Simulation summary

BaCu2In in R-3m
functional: PET-OMat-S (machine-learned potential)
lowest zone-centre optic mode frequency (negative when imaginary): 46.07 cm⁻¹

Al2Ga2NP3 in P1, neutral P vacancy (VP) (site 2 of 3), 32-atom host supercell, chemical potentials taken from the elemental phases
functional: r2SCAN meta-GGA
defect formation enthalpy ΔHf: 3.0 eV

Al3Fe4Ta in P4/mmm
functional: DFT (PBEsol)
transverse sound velocity vt of the polycrystalline aggregate: 3.797 km/s
θD from the mean sound velocity: 546.6 K

ordered InAs0.75Sb0.25 in P1, neutral O interstitial (O_{i}), 32-atom host supercell, chemical potentials taken from the elemental phases
functional: PBEsol+D3(BJ)
remark: doubtful: it includes the strain energy of another functional's geometry
defect formation enthalpy ΔHf: -1.2 eV

SrMgAu in Pnma, (001) surface, 17.8 Å film
functional: MS1
near-Fermi-level density of states (DOS, window half-width ≈ 0.2 eV): 0.560 states/eV per atom

AsGa3N2 in P3m1, neutral N vacancy (VN) (site 3 of 4), 36-atom host supercell, chemical potentials taken from the elemental phases
functional: r²SCAN+SOC
remark: doubtful: it includes the strain energy of another functional's geometry
defect formation enthalpy ΔHf: 3.1 eV

Ge3Ta2Zr3 in P63/mcm, Nb atom occupying a Zr lattice site (NbZr), substitution level 1/12
functional: DFT (PBEsol)
energy of substitution: 0.9 eV

CuY3Zn2 in P4/mmm, (101) facet, slab thickness = 9.9 Å
functional: HISS
calculated VBM–CBM gap: 0.0 eV

Nb4SiZn in P4/mcc, (101) facet, slab thickness = 7.8 Å
functional: OFR2
WF: 4.0 eV

AgTaF6 in P42/mcm, Br substituting for F (site 1 of 2), 1 in 24
functional: DD-r²SCANH
calculated maximum bandgap in the neighbourhood of the Fermi energy: 6.523 eV
calculated energy separation between the highest filled and lowest empty states: 6.523 eV

Al2AsGa2P3 in Cmm2
functional: LDA (VWN)
calculated VBM–CBM gap: 1.2 eV

Sb2SrTi in R-3m, (11-20) facet, slab thickness = 4.1 Å
functional: r2SCAN meta-GGA
CBM depth below vacuum: 3.4 eV

Cd2O6Sn3Zn in Cm, neutral F interstitial (F_{i}), 24-atom host supercell, chemical potentials taken from the elemental phases
functional: r²SCAN+D3(BJ)
defect formation enthalpy ΔHf: -3.1 eV

BiMg5Y6 in Immm
functional: r2SCAN meta-GGA
near-Fermi-level density of states (DOS, window half-width ≈ 0.4 eV): 0.750 states/eV per atom

Ag5Hg4 in I4/mmm
functional: r2SCAN meta-GGA
cell length a: 9.073 Å
unit-cell edge length c: 4.280 Å
mass per unit volume: 12.65 g/cm3
average nearest-neighbor distance ⟨dNN⟩: 2.929 Å
average nearest-neighbor distance around Ag (CN = 12): 2.998 Å

Pt2Rh in I41/amd, (001) facet, slab thickness = 5.8 Å
functional: HISS
calculated VBM–CBM gap: 0.0 eV

Pd2Se3 in Cmcm, sheet, 1 layer
functional: HSEsol
ionization potential (IP): 5.6 eV

rocksalt indium arsenide in Fm-3m
functional: LAK
near-Fermi-level density of states (DOS, window half-width ≈ 0.4 eV): 0.510 states/eV per atom

Rh3Te8 in R-3, Br atom occupying a Te lattice site (BrTe) (4-fold site), substitution level 1/24
functional: AM05
near-Fermi-level density of states (DOS, window half-width ≈ 0.4 eV): 0.361 states/eV per atom

Ru2V5 in C2/m, (100) facet, slab thickness = 13.9 Å
functional: BEEF-vdW
WF: 4.1 eV

Cd2MgSe3 in Imm2, (010) facet, slab thickness = 19.2 Å
functional: r2SCAN meta-GGA
CBM depth below vacuum: 4.3 eV

TiS2 (titanium disulfide), Bi atom occupying a Ti lattice site (BiTi) in a sheet, substitution level 1/12
functional: GFN1-xTB (tight binding)
calculated maximum bandgap in the neighbourhood of the Fermi energy: 0.332 eV
calculated energy separation between the highest filled and lowest empty states: 0.000 eV

BiSTe in C2/m, (001) facet, slab thickness = 5.6 Å
functional: r2SCAN meta-GGA
remark: doubtful: it includes the strain energy of another functional's geometry
γ_surf: 0.2 J m-2

Cr3Si-type Nb3Rh, Li atom occupying a Nb lattice site (LiNb), substitution level 1/24
functional: r²SCAN+rVV10
energy of substitution: 1.4 eV